Simulation summary

formula & space group & functional & result \\
\hline
Rb$_3$Pu$_2$HfTe$_6$ & C2/m, No. 12 & r²SCAN+rVV10 & hafnium electric field gradient (V$_{zz}$) -2.81 ×10²¹ V/m²; η of the EFG at Hf 0.39; magnitude of the Hf quadrupole coupling constant 229 MHz; highest-frequency Hf NQR line 48.2 MHz \\
BaPdAg$_2$Ga$_4$ & R$\bar{3}$m, No. 166 & r²SCAN & barium electric field gradient (V$_{zz}$) -2.74 ×10²¹ V/m²; η of the EFG at Ba 0.00; magnitude of the Ba quadrupole coupling constant 15.6 MHz; highest-frequency Ba NQR line 7.81 MHz; palladium electric field gradient (V$_{zz}$) -1.81 ×10²¹ V/m²; η of the EFG at Pd 0.00 \\
Ti$_2$WIn & P4/mmm, No. 123 & r²SCAN & indium electric field gradient (V$_{zz}$) -5.57 ×10²¹ V/m²; η of the EFG at In 0.00; magnitude of the In quadrupole coupling constant 104 MHz; highest-frequency In NQR line 17.3 MHz \\
Tl3CrPu2Se6 & C2/m & r²SCAN+rVV10 & chromium electric field gradient (V$_{zz}$) 1.09 ×10²¹ V/m²; η of the EFG at Cr 0.77; magnitude of the Cr quadrupole coupling constant 3.94 MHz; highest-frequency Cr NQR line 2.15 MHz \\
Y$_3$PO$_3$ & C2/m, No. 12 & r²SCAN & phosphorus electric field gradient (V$_{zz}$) 0.95 ×10²¹ V/m²; η of the EFG at P 0.40 \\
Mn$_2$FePt$_5$ & Cmmm, No. 65 & r²SCAN & manganese electric field gradient (V$_{zz}$) -0.51 ×10²¹ V/m²; η of the EFG at Mn 0.33; magnitude of the Mn quadrupole coupling constant 4.04 MHz; highest-frequency Mn NQR line 1.19 MHz; iron electric field gradient (V$_{zz}$) 3.14 ×10²¹ V/m²; η of the EFG at Fe 0.25 \\
Ti3NbS6 & R-3 & r²SCAN & niobium electric field gradient (V$_{zz}$) -6.25 ×10²¹ V/m²; η of the EFG at Nb 0.00; magnitude of the Nb quadrupole coupling constant 48.3 MHz; highest-frequency Nb NQR line 8.06 MHz; sulfur electric field gradient (V$_{zz}$) -1.40 ×10²¹ V/m²; η of the EFG at S 0.79 \\
Cu$_8$Au$_2$Ge & C2/m, No. 12 & r²SCAN & germanium electric field gradient (V$_{zz}$) 5.09 ×10²¹ V/m²; η of the EFG at Ge 0.40; magnitude of the Ge quadrupole coupling constant 24.1 MHz; highest-frequency Ge NQR line 3.97 MHz \\
NbV$_3$Mo$_2$ & P4/mmm, No. 123 & r²SCAN & niobium electric field gradient (V$_{zz}$) -3.24 ×10²¹ V/m²; η of the EFG at Nb 0.00; magnitude of the Nb quadrupole coupling constant 25.1 MHz; highest-frequency Nb NQR line 4.18 MHz; molybdenum electric field gradient (V$_{zz}$) 0.52 ×10²¹ V/m²; η of the EFG at Mo 0.00 \\
SrAgRu$_2$O$_8$ & C2/m, No. 12 & r²SCAN & ruthenium electric field gradient (V$_{zz}$) 1.67 ×10²¹ V/m²; η of the EFG at Ru 0.35; magnitude of the Ru quadrupole coupling constant 18.6 MHz; highest-frequency Ru NQR line 5.46 MHz \\
Cu$_2$PtF$_6$ & C2/c, No. 15 & r²SCAN+U+rVV10 & copper electric field gradient (V$_{zz}$) -15.5 ×10²¹ V/m²; η of the EFG at Cu 0.12; magnitude of the Cu quadrupole coupling constant 82.2 MHz; highest-frequency Cu NQR line 41.2 MHz \\
Ca$_3$LaRhO$_6$ & R$\bar{3}$c, No. 167 & r²SCAN & calcium electric field gradient (V$_{zz}$) -2.80 ×10²¹ V/m²; η of the EFG at Ca 0.16; magnitude of the Ca quadrupole coupling constant 2.76 MHz; highest-frequency Ca NQR line 0.591 MHz; lanthanum electric field gradient (V$_{zz}$) -36.5 ×10²¹ V/m²; η of the EFG at La 0.00 \\
Cr2MnRuN & Amm2 & r²SCAN & chromium electric field gradient (V$_{zz}$) -4.98 ×10²¹ V/m²; η of the EFG at Cr 0.12; magnitude of the Cr quadrupole coupling constant 18.1 MHz; highest-frequency Cr NQR line 9.06 MHz; manganese electric field gradient (V$_{zz}$) -3.85 ×10²¹ V/m²; η of the EFG at Mn 0.18 \\
Th$_4$Si$_3$S & I4/mmm, No. 139 & r²SCAN & sulfur electric field gradient (V$_{zz}$) -0.03 ×10²¹ V/m² \\
Sc5TaC4 & C2/m & r²SCAN & tantalum electric field gradient (V$_{zz}$) -7.98 ×10²¹ V/m²; η of the EFG at Ta 0.72; magnitude of the Ta quadrupole coupling constant 611 MHz; highest-frequency Ta NQR line 124 MHz \\
CrSe$_2$ & R3m, No. 160 & r²SCAN+rVV10 & chromium electric field gradient (V$_{zz}$) -4.29 ×10²¹ V/m²; η of the EFG at Cr 0.72; magnitude of the Cr quadrupole coupling constant 15.6 MHz; highest-frequency Cr NQR line 8.43 MHz \\
LaRu2Zn2B & P4/mmm & r²SCAN & boron electric field gradient (V$_{zz}$) 1.65 ×10²¹ V/m²; η of the EFG at B 0.00; magnitude of the B quadrupole coupling constant 1.62 MHz; highest-frequency B NQR line 0.808 MHz \\
Ce$_6$PSe$_3$S$_2$ & C2/m, No. 12 & r²SCAN & phosphorus electric field gradient (V$_{zz}$) 0.13 ×10²¹ V/m²; η of the EFG at P 0.29; sulfur electric field gradient (V$_{zz}$) 0.15 ×10²¹ V/m²; η of the EFG at S 0.04; magnitude of the S quadrupole coupling constant 0.251 MHz; highest-frequency S NQR line 0.125 MHz \\
YPd$_4$CuIn$_2$ & R$\bar{3}$m, No. 166 & r²SCAN & yttrium electric field gradient (V$_{zz}$) -2.80 ×10²¹ V/m²; η of the EFG at Y 0.00; copper electric field gradient (V$_{zz}$) -0.55 ×10²¹ V/m²; η of the EFG at Cu 0.00; magnitude of the Cu quadrupole coupling constant 2.91 MHz; highest-frequency Cu NQR line 1.45 MHz \\
C17H16ClN2O2P & P-1 & r²SCAN+rVV10 & phosphorus electric field gradient (V$_{zz}$) -0.86 ×10²¹ V/m²; η of the EFG at P 0.87; chlorine electric field gradient (V$_{zz}$) 36.7 ×10²¹ V/m²; η of the EFG at Cl 0.06; magnitude of the Cl quadrupole coupling constant 72.6 MHz; highest-frequency Cl NQR line 36.3 MHz \\
VFeNiPt & I$\bar{4}$m2, No. 119 & r²SCAN & vanadium electric field gradient (V$_{zz}$) -0.82 ×10²¹ V/m²; η of the EFG at V 0.00; magnitude of the V quadrupole coupling constant 1.03 MHz; highest-frequency V NQR line 0.221 MHz; iron electric field gradient (V$_{zz}$) -1.88 ×10²¹ V/m²; η of the EFG at Fe 0.00 \\
TaSe & R$\bar{3}$m, No. 166 & r²SCAN+rVV10 & tantalum electric field gradient (V$_{zz}$) -23.6 ×10²¹ V/m²; η of the EFG at Ta 0.00; magnitude of the Ta quadrupole coupling constant 1813 MHz; highest-frequency Ta NQR line 388 MHz; selenium electric field gradient (V$_{zz}$) -4.94 ×10²¹ V/m²; η of the EFG at Se 0.00 \\
Y$_3$Ni$_{11}$Ge$_4$ & P6$_3$/mmc, No. 194 & r²SCAN & yttrium electric field gradient (V$_{zz}$) -2.00 ×10²¹ V/m²; η of the EFG at Y 0.62 \\
MnNi$_2$Pt & P4/mmm, No. 123 & r²SCAN & manganese electric field gradient (V$_{zz}$) 1.42 ×10²¹ V/m²; η of the EFG at Mn 0.00; magnitude of the Mn quadrupole coupling constant 11.4 MHz; highest-frequency Mn NQR line 3.41 MHz; nickel electric field gradient (V$_{zz}$) -1.97 ×10²¹ V/m²; η of the EFG at Ni 0.40 \\
KPt$_4$Ge$_4$ & I422, No. 97 & r²SCAN & potassium electric field gradient (V$_{zz}$) 2.57 ×10²¹ V/m²; η of the EFG at K 0.00; magnitude of the K quadrupole coupling constant 3.74 MHz; highest-frequency K NQR line 1.87 MHz; germanium electric field gradient (V$_{zz}$) 6.05 ×10²¹ V/m²; η of the EFG at Ge 0.48 \\
VO$_2$ & Pbca, No. 61 & r²SCAN+U & vanadium electric field gradient (V$_{zz}$) 3.09 ×10²¹ V/m²; η of the EFG at V 0.32; magnitude of the V quadrupole coupling constant 3.89 MHz; highest-frequency V NQR line 0.825 MHz \\
Mg$_2$Ag$_7$ & Cmcm, No. 63 & r²SCAN & magnesium electric field gradient (V$_{zz}$) -0.15 ×10²¹ V/m²; η of the EFG at Mg 0.19; magnitude of the Mg quadrupole coupling constant 0.708 MHz; highest-frequency Mg NQR line 0.211 MHz \\
Mg$_2$ZrN$_2$ & P$\bar{3}$m1, No. 164 & r²SCAN+rVV10 & magnesium electric field gradient (V$_{zz}$) -0.76 ×10²¹ V/m²; η of the EFG at Mg 0.00; magnitude of the Mg quadrupole coupling constant 3.65 MHz; highest-frequency Mg NQR line 1.10 MHz; zirconium electric field gradient (V$_{zz}$) 0.30 ×10²¹ V/m²; η of the EFG at Zr 0.00 \\
La$_8$Ge$_5$S & I$\bar{4}$, No. 82 & r²SCAN & sulfur electric field gradient (V$_{zz}$) 2.59 ×10²¹ V/m²; η of the EFG at S 0.00; magnitude of the S quadrupole coupling constant 4.35 MHz; highest-frequency S NQR line 2.17 MHz \\
Rb$_2$MnSnS$_4$ & I$\bar{4}$, No. 82 & r²SCAN+rVV10 & sulfur electric field gradient (V$_{zz}$) 13.3 ×10²¹ V/m²; η of the EFG at S 0.10; magnitude of the S quadrupole coupling constant 22.2 MHz; highest-frequency S NQR line 11.1 MHz \\
Sc$_2$CrAuC & P4/mmm, No. 123 & r²SCAN & scandium electric field gradient (V$_{zz}$) -7.48 ×10²¹ V/m²; η of the EFG at Sc 0.14; magnitude of the Sc quadrupole coupling constant 39.8 MHz; highest-frequency Sc NQR line 8.51 MHz; chromium electric field gradient (V$_{zz}$) -15.2 ×10²¹ V/m²; η of the EFG at Cr 0.00 \\
YSc2Cu4Ge4 & Immm & r²SCAN & yttrium electric field gradient (V$_{zz}$) 2.44 ×10²¹ V/m²; η of the EFG at Y 0.22; scandium electric field gradient (V$_{zz}$) 1.54 ×10²¹ V/m²; η of the EFG at Sc 0.25; magnitude of the Sc quadrupole coupling constant 8.20 MHz; highest-frequency Sc NQR line 1.75 MHz \\